Calculated properties

r2SCAN gives an O vacancy with added H near the interface of SiO2 on the polar faces of 4H-SiC (model 3) (0.8 Å into the amorphous SiO2 from interface 1, the Si face, (0001), of 4H-SiC against SiO2) (remark: one site in one model; its depth differs with its charge; not checked against measurements) a binding energy (positive if bound) relative to interstitial H 5.0 Å into the amorphous SiO2 (Fermi level at the CBM of 4H-SiC) of -0.03 eV.